First-principles data

[HSE06 ΔSCF] a-Al2O3/a-InGaZnO4 stack, Zn atom (bonded to 4 O at 1.98 to 2.17 Å and 1 F at 2.19 Å; bonded to the added F; 7.0 Å into the amorphous InGaZnO4 from the other interface) at an O vacancy with added F (charge +1; 6.3 Å into the amorphous InGaZnO4 from the interface) in a stack (remark: atoms' shifts narrowly missed their lab check; one small model of the interface): Zn 2p binding energy shift relative to the average inside the defect-free amorphous InGaZnO4 = 0.87 eV
[HSE06] polar orthorhombic HfO2 (Pca2_1), W-on-Hf substitution, charge 0, spin 1, about C1 symmetry, nucleus: O with 1 W at 2.10 Å and 3 Hf at 2.15 to 2.25 Å, 2.1 Å from the atom with the most spin (remark: the electron may be partly the host's own): ¹⁷O principal hyperfine coupling constant (smallest in magnitude) = 0.12 MHz, principal component of A(¹⁷O) with the second-largest magnitude = -1.97 MHz, ¹⁷O HFC principal value Aii (greatest in magnitude) = 5.16 MHz, A_iso^core(¹⁷O) = 1.45 MHz